Simulation summary

amorphous SiO₂ with 4.1 × 10¹⁴ F atoms/cm², etch step (*O)SiF3 + FNO(g) → *ONO + SiF4(g) (FNO breaking the last Si-O back bond; once the site has reacted with 2 HF), four-coordinate Si site, Si-F = 1.56/1.57/1.57 Å and Si-O = 1.60 Å in the initial state, 1.60 Å bond dissociates, 1.45 nm² periodic cell by r²SCAN+rVV10 (remark: one patch of a glass that a learned potential made; one site of one small amorphous model; the surface is metastable, as it has a lower form) => r(O–N) (newly formed bond, product) 1.61 Å